First-principles data

| Compound | Symmetry | System | Functional | Remark | Carbon-13 contact hyperfine coupling [MHz] | Dipolar part of the ¹³C hyperfine interaction, (A∥ − A_iso)/2 [MHz] |
|---|---|---|---|---|---|---|
| cubic diamond (C) | - | H interstitial defect neighboring substitutional N, charge +1, spin 1/2, about C3v symmetry, nucleus: C with 4 C at 1.52 to 1.55 Å, 2.27 Å from the atom with the most spin, mean of 3 alike | r2SCAN on HSE06 geometries | in a test radical the isotropic part was over 25% off the all-electron value | 28.4 | 4.69 |
| 4H-SiC | P6_3mc | Si vacancy defect neighboring a P atom occupying a Si lattice site, 4H polytype, charge 0, spin 3/2, on the hexagonal site of Si and the quasi-cubic site of Si, about Cs symmetry, nucleus: C with 3 Si at 1.83 to 1.84 Å, with the most spin | r2SCAN on HSE06 geometries | in a test radical the isotropic part was over 25% off the all-electron value | 56.4 | 20.1 |